DFT results

Q: What does r2SCAN meta-GGA give for interstitial He in Na2Pd3Pt3GeSi3 (Cmmm)?
A: The net cell magnetic moment change ΔM for one added He atom is 0.00 Bohr magnetons.